Computed values

When the reaction CCHCH2O* + O* → CCHCHO* + OH* on the Co(0001) surface is calculated with rev-vdW-DF2, the C-H distance in the transition state (breaking bond) is 1.39 Å, the H-O distance in the transition state (forming bond) is 1.25 Å, the magnitude of the transition state's imaginary frequency (rigid slab) is 1553 cm-1, the net Bader charge on the adsorbate in the transition state is -1.76 e and the zero-point correction to the forward barrier is -0.16 eV.

When the reaction C6H6N* + H* → aniline at a full inhibitor layer of aniline (bound by aniline + OH* → C6H6N* + H2O; 4.3 per nm²) on amorphous InGaZnO4 with 6.9 OH per 100 Å² of surface (1.16 nm² cell) is calculated with transition-state theory on optB88-vdW//r2SCAN+rVV10 (remark: r2SCAN+rVV10 missed its lab check on layers' densities and losses; one patch of a glass that a learned potential made; the slab has a lower form), the Arrhenius activation energy of the forward reaction (250 °C) is 1.42 eV, the log10 of the rate constant of the forward reaction in s⁻¹ (250 °C) is -0.3, the log10 of the reverse rate constant in s⁻¹ (250 °C) is 5.2, the Arrhenius activation energy of desorption of the gaseous product (250 °C) is 0.94 eV and the log10 of the rate constant of desorption of the gaseous product in s⁻¹ (250 °C) is 9.1.

When octylphosphonic acid adsorbed on bare TiN(100) (1.78 nm² cell) is calculated with RPBE//r2SCAN+rVV10 (remark: not checked against measurements; crowded by its periodic images; the adsorbed molecule has all but reacted), the molecular adsorption energy (negative if bound) is 0.83 eV.

When the aqueous cleavage of the Si-N bond of Si(NH2)3-NH2 (a cluster model of silicon nitride) by HF (3 further explicit waters, etchant at 1 mol/L, an alternative to the lowest path found, associative path) is calculated with DLPNO-CCSD(T)/CBS//B3LYP-D4 plus ωB97M-V/SMD solvation (remark: this method missed its lab check; ωB97M-V's Si-N barriers are far below those from measured etch rates), the Gibbs energy barrier at 25 °C (largest rise from the reactants or any minimum reached first) is 17.4 kJ/mol.

We ran DFT (r2SCAN) on an excess Rh atom in non-crystalline Si3N4 (charge +3, mean over cells' lowest sites) (remark: a learned potential made the glass; charge or spin leaves the guest in some cells; the guest binds to a flaw of the glass in some cells) and found that its Bader charge of Rh is 0.90 e and its net spin moment is 0.5 μB.

When Cl atom loss from gaseous Al(SiH3)Cl to form Al(SiH3) is calculated with r2SCAN-D4//ωB97X-D3(BJ) (remark: not checked against measurements), the bond dissociation energy at 0 K is 4.13 eV.

When gaseous CoH(chd) (name: (1,3-cyclohexadiene)hydridocobalt) is calculated with ωB97M-V//ωB97X-D3(BJ), the Co 3d share of the orbital emptied by vertical ionization is 41 %, the C 2p share of the orbital emptied by vertical ionization is 35 %, the Co 4s share of the orbital emptied by vertical ionization is 13 %, the H 1s share of the orbital emptied by vertical ionization is 9 % and the root-mean-square radius of the orbital emptied by vertical ionization is 1.7 Å.

We ran ωB97M-V//ωB97X-D3(BJ) on gaseous Zn(SiCl3)Cl (name: chloro(trichlorosilyl)zinc) (remark: not checked against measurements) and found that its vertical ionization energy is 10.57 eV, its adiabatic ionization energy is 9.95 eV, its vertical electron affinity is 0.15 eV, its adiabatic electron affinity is 1.30 eV and its anion vertical detachment energy is 2.43 eV.

We ran transition-state theory on optB88-vdW//r2SCAN+rVV10 on MoO2Br2 adsorbed on clean C54-TiSi2(001) (1.57 nm² cell, gas at 10 Pa) (remark: not checked against measurements; includes a rearrangement of the surface; the slab has a lower form) and found that its log10 of the equilibrium fractional coverage by the intact molecule, ignoring reactions (250 °C) is 0.0.

We ran PBE0-D3(BJ)//ωB97X-D3(BJ) on dissociative electron ionisation of an isolated IrO2Br2 molecule into IrOBr2⁺, atomic oxygen and 2 outgoing electrons (remark: not checked against measurements) and found that its thermochemical threshold energy at 0 K is 12.49 eV.

When (1,3-cyclohexadiene)(methylcyclopentadienyl)iridium adsorbed on hydroxylated α-Al2O3(0001), with 15.3 bridging OH per nm² (coverage 0.73 per nm², intact) is calculated with r2SCAN+rVV10, the net Bader charge on the adsorbate is 0.00 e and the vacuum level shift on adsorption is 0.15 eV.

We ran rev-vdW-DF2 on a 2-atom Ir cluster on bare monoclinic HfO2(-111) (lowest form found, unreacted with the surface) (remark: the same calculation in r2SCAN+rVV10 missed its lab check; rests on an intact structure that is metastable against reacting with the surface) and found that its binding energy per atom against isolated adatoms (positive if bound) is 1.29 eV, its energy to detach one atom as an isolated adatom is 2.58 eV, its energy per atom relative to the bulk metal is 3.35 eV and its binding energy per atom against free atoms (positive if bound) is 4.36 eV.

When the gas-phase ion-pair formation e⁻ + InClBr → InBr⁺ + Cl⁻ + e⁻ is calculated with ωB97M-V//ωB97X-D3(BJ) (remark: not checked against measurements), the thermochemical threshold energy at 0 K is 7.56 eV.

We ran scalar-relativistic LDA on a neutral Lu atom interacting with a neutral Pt atom in vacuum (lowest electronic state found, relative to the separate atoms) (remark: not checked against measurements) and found that its interaction energy (1 Å apart) is 272.5 eV.

When the wet-etch step in which aqueous NH2O⁻ breaks the Si-Ge bond of the SiGe cluster model SiH2(GeH3)-GeH3 (3 further explicit waters, etchant at 1 mol/L, associative path) is calculated with ωB97M-V/SMD//B3LYP-D4 (remark: this method missed its lab check), the Gibbs energy of the reactant complex relative to the separated reactants (25 °C) is 23.8 kJ/mol, the Gibbs energy of the first intermediate relative to the separated reactants (adduct, 25 °C) is 5.7 kJ/mol, the Gibbs energy of the second transition state relative to the separated reactants (Si-Ge breaks, 25 °C) is 53.9 kJ/mol, the Gibbs energy of the second intermediate relative to the separated reactants (with the bond broken and a new group on the center, 25 °C) is 11.3 kJ/mol, the Gibbs energy of the third transition state relative to the separated reactants (Si-O forms and H transfer, 25 °C) is 33.2 kJ/mol and the Gibbs energy of the product complex relative to the separated reactants (25 °C) is -57.6 kJ/mol.

We ran DD-PBE0 on HSE06 geometries on a N interstitial adjacent to a N interstitial in 4H-SiC (4H polytype, charge +1, spin 1/2, about C1 symmetry, nucleus: C with 4 Si at 1.79 to 1.90 Å, 2.81 Å from the atom with the most spin) (remark: this charge is never the stable one) and found that its isotropic ¹³C hyperfine coupling a is 17.7 MHz, its axial ¹³C hyperfine coupling b (A∥ = a + 2b) is 3.74 MHz and its net spin on the atom (in its Voronoi cell) is 0.032 electrons.

When Co diffusing by the vacancy mechanism in RuTi (Pm-3m) (on Ru's site, paired with a vacancy of Ru) is calculated with DFT (r2SCAN) (remark: this method missed its lab check; an upper bound), the activation energy of diffusion at a fixed vacancy concentration is 4.17 eV.

When the gas-phase silylation MoOCl4 + Si2Cl6 → MoO(SiCl3)Cl3 + SiCl4 is calculated with PBE0-D3(BJ)//ωB97X-D3(BJ) (remark: not checked against measurements), the reaction enthalpy at 298 K is -47.3 kJ/mol.

When a Li interstitial in monoclinic Ga2O3 (charge +1, atom: Ga with 6 O at 1.88 to 2.13 Å and 1 Li at 2.30 Å, 2.3 Å from the defect) is calculated with PBEsol ΔSCF on r2SCAN geometries (remark: such values missed their lab check, which had only other elements), the core-level Ga 2p binding-energy shift (relative to the same site in the perfect crystal) is 0.61 eV and the core-level Ga 2p binding-energy shift (relative to the mean over Ga's sites in the perfect crystal) is 0.55 eV.

When thermal ALD of RhSi on Si-terminated MnP-type RhSi(011) (b < a < c) using Rh(CH2CHCH2)3 followed by SiH4 and then H2 (doses: 10 Pa for 2 s then 100 Pa for 10 s then 100 Pa for 10 s, with 5 s purges) is calculated with a mean-field microkinetic model on r2SCAN+rVV10//rev-vdW-DF2 (worse than guessing on published processes) (remark: this model missed its lab check; depends on steps whose barriers are unknown; growth from the precursor alone may be false; the precursor already loosens a ligand as it lands; the model has no sink for the precursor's carbon, so any that stays limits growth; unlimited, CVD-like growth from an endless supply of gas, with solid C favoured), the net Rh growth per cycle (400 °C) is 4.4 atoms/nm² and the net Si growth per cycle (400 °C) is 5.9 atoms/nm².

When atomic Y adsorbed on the Si-terminated (110) facet of YSi (structure type CrB) (ideal cut, lowest-energy termination) is calculated with DFT-PBEsol (remark: not checked against measurements; uses lower magnetic states in which it wasn't relaxed; this ideal face wouldn't be stable in equilibrium), the effective formation energy (against the bulk, stoichiometric crystal at 300 °C) is 0.14 eV.

When polar orthorhombic (Pca21) ZrO2 with N on 6.25% of the anion sites and compensating vacancies on 3.12% of the O sites (stress-free, Zr32O58N4 cell, single domain, axis 1 the long one and 3 along the polarization as counted from fluorite) is calculated with hybrid DFT (HSE06) (remark: not checked against measurements; the polar phase is strongly distorted; a more distorted form of the stress-free polar phase is lower), the piezoelectric constant d33 is 0.5 pm/V, the piezoelectric constant d31 is -1.6 pm/V, the piezoelectric constant d32 is -1.6 pm/V, the piezoelectric constant d15 is 0.7 pm/V, the piezoelectric constant d24 is 12.5 pm/V and the piezoelectric constant d33,f of a clamped film (along c) is -0.42 pm/V.

When the band of the O-H stretch of hydrogen-bonded OH bonded to Si (the lower in wavenumber of 2 such; 7 modes per cell) on α-quartz SiO2(0001) with 9.7 geminal silanols per nm² (1.4 nm² cell) is calculated with DFT-PBEsol (remark: not checked against measurements; rough, from few k-points), the infrared intensity (per cell, summed over both in-plane directions) is 15000 km/mol.

When the reaction Si-H* + Ru(dmpd)2 → Si-Ru(dmpd)* + Hdmpd (with further changes of bonds; Ru(dmpd)2 = bis(2,4-dimethylpentadienyl)ruthenium) on Si(100)-(2×1), with one H on each dimer atom (1.18 nm² cell, gas at 10 Pa) is calculated with transition-state theory on optB88-vdW//r2SCAN+rVV10 (remark: r2SCAN+rVV10 missed its lab check on sticking probabilities; a lower path may exist; crowded by its periodic images; other bonds change too; the saddle may be that of another motion; with estimated vibrations), the log10 of the net rate per site in s⁻¹, ignoring competing reactions (150 °C) is -9.9, the log10 of the net rate per site in s⁻¹, ignoring competing reactions (250 °C) is -8.7, the log10 of the net rate per site in s⁻¹, ignoring competing reactions (350 °C) is -7.9 and the log10 of the net rate per site in s⁻¹, ignoring competing reactions (450 °C) is -7.2.

We ran DFT (LDA) on rutile-structured TiO2 ((111) film at +3% biaxial strain, space group Cc, the ideal rutile cell's axes a ≤ b, single domain at 0 K and fixed strain) (remark: the same calculation in r2SCAN+rVV10 missed its lab check; functionals disagree on how polar it is; the cell is polar, so this may be a frozen ferroelectric's response; undoped rutile TiO2 comes out much too soft) and found that its mean static permittivity is 395, its static permittivity normal to the film is 221, its static permittivity along a is 260, its static permittivity along b is 260 and its static permittivity along c is 670.

When CCHCHCHCC* → CCHCHCHC* + C* on Ir(111) is calculated with rev-vdW-DF2, the C-C distance in the transition state (breaking bond) is 1.92 Å, the magnitude of the transition state's imaginary frequency (rigid slab) is 380 cm-1, the net Bader charge on the adsorbate in the transition state is -0.84 e and the zero-point correction to the forward barrier is -0.08 eV.

We ran ωB97M-V//ωB97X-D3(BJ) on the gas-phase silylation RhCl(CO)2 + SiH4 → Rh(SiH3)(CO)2 + HCl and found that its Eckart tunneling factor at the highest transition state (100 °C) is 1, its Eckart tunneling factor at the highest transition state (200 °C) is 1, its Eckart tunneling factor at the highest transition state (300 °C) is 1 and its Eckart tunneling factor at the highest transition state (400 °C) is 1.

We ran rev-vdW-DF2 on CH2CH(CH2)O* → CH2CH(CH)O* + H* on Mo(321) and found that its C-H distance in the transition state (breaking bond) is 1.58 Å, its magnitude of the transition state's imaginary frequency (rigid slab) is 1125 cm-1, its net Bader charge on the adsorbate in the transition state is -1.74 e and its zero-point correction to the forward barrier is -0.16 eV.

When a ferroelectric o-phase (Pca21) Hf0.5Zr0.5O2 (001) layer between two grounded Mo (110) contacts (8 cation planes thick, ordered alloy, bcc Mo strained to fit the film, abrupt single-domain model, polarization counted from cubic fluorite, with 1/2 N added for each outermost cation at its top interface, polarized toward the top interface) is calculated with PBEsol on r2SCAN+rVV10 geometries (remark: not checked against measurements; includes any change in the interface's reconstruction), the energy change from the stoichiometric interface (relative to N2 at 0 K, uncorrected) is -2.18 eV per N added.

When the gas-phase dissociation Si(nPr)F3 → Si(nPr)F2 + F is calculated with ωB97M-V//ωB97X-D3(BJ) (remark: not checked against measurements), the bond dissociation energy at 0 K is 7.07 eV.

We ran rev-vdW-DF2 on Ni/Si-terminated NiSi(111): SiI2OC(CH3)(CHC(CH3)(O))* -> SiIOC(CH3)(CHC(CH3)(O))* + I* (remark: not checked against measurements) and found that its reaction energy (each species adsorbed separately) is -0.53 eV.

We ran r2SCAN-D4//ωB97X-D3(BJ) on gaseous RhMe2⁻ (singlet, anion of: dimethylrhodium) and found that its electronic energy of the triplet relative to the singlet is 0.62 eV.